ordered Zr1.5Ti1.5Te2 (Amm2, No. 38) (+2% uniaxial strain along [100]) was studied in r2SCAN+D3(BJ), where its unit-cell edge length a equals 5.208 Å, its lattice parameter b equals 5.090 Å, its lattice parameter c equals 18.07 Å, its ρ equals 6.433 g cm⁻³, its avg. NN distance rNN equals 2.853 Å and its minimum first-shell distance around Ti equals 2.821 Å.